Calculated properties

When the reaction Hf-O + H2 → Hf-H + H-O of one molecule with one Hf-O bond in non-crystalline Hf2Si2O5N2 (initial state with the molecule next to one 2.21 Å bond chosen for a low-lying saddle point, target Hf bound to 6 O, departing O bound to 3 Hf at 99° and 137° from the bond) is calculated with r²SCAN+rVV10 (remark: a learned potential made the glass), the Bader charge on the attacked Hf atom is 2.64 e, the q_Bader(leaving O) is -1.29 e, the Bader effective charge of the attacking H atom from the molecule is -0.07 e and the net atomic charge of the transferred H from Bader analysis is 0.06 e.